Computed values

Compound; Space group; System; Method; Remark; Result; experiment
rhombohedral In2Al3P5(11-20); R3m; thickness t = 6.0 Å; HSE; -; calculated smallest direct gap 1.247 eV; -
AgPdAu2Sn16; P2; -; r²SCAN; -; "density of states within about 0.4 eV of the Fermi level 0.389 states/eV per atom; energy of mixing from PdAuSn8 and AgAuSn8 in the P2/c structure 0.758 meV/atom"; -
tetragonal calcium dichloride; -; In_Ca, site fraction 1/8; GGA-PBEsol; -; "net spin moment of the cell 0.924 μB; largest spin moment on one atom 0.345 μB"; -
GeSb2Se2Te2; Cm; I substituting for Te (next to 3 Sb), 1 in 12; rMS-RPBEl; doubtful: it includes the strain energy of another functional's geometry; substitution energy 0.68 eV; -
monoclinic MnBiS2Br(100); C2/m; thickness t = 12.5 Å; r2SCAN+rVV10; not the ground state; net magnetic moment 1.00 μB/atom; -
triclinic LiNaPb2Br4Cl2; P1; -; PBEsol+D3(BJ); doubtful: it includes the strain energy of another functional's geometry; energy of mixing from LiNaPb2Cl6 and LiNaPb2Br6 in the R3 structure 9.398 meV/atom; -
monoclinic LaBi3Fe4O12; Pm; V_Bi^{×} (site 3 of 3), periodic cell with 40 atoms; SOGGA; doubtful: the moment doesn't fit the electron count, so bands are partly filled on this k-mesh; "net spin moment of the cell 29.83 μB; largest spin moment on one atom 3.234 μB"; -
orthorhombic SnSi5C4Ge2; Pmm2; -; GGA-PBEsol; -; density of states within about 0.4 eV of the Fermi level 0.153 states/eV per atom; -
orthorhombic copper zinc silicon selenide (Cu2ZnSiSe4); Pmn21; Te_Se (site 3 of 3), site fraction 1/16; HSE; -; "calculated widest gap near the Fermi level 1.695 eV; calculated gap between filled and empty levels 1.695 eV"; undoped Cu2ZnSiSe4 (wurtz-stannite, Pmn21): band gap 2.2 eV (indirect, E parallel to c, extrapolated to 0 K)
tetragonal Y3CBi(100); P4/mbm; thickness t = 10.3 Å; LDA; -; work function 3.02 eV; -
AgCu9; P4/mmm; (110) surface, 3.7 Å film; r2SCAN+D3(BJ)-ATM; -; work function 4.63 eV; -
YSeO3F; P21/m; (010) surface, 14.0 Å film; CHGNet 0.3.0 (machine-learned potential); -; surface energy 0.28 J/m2; -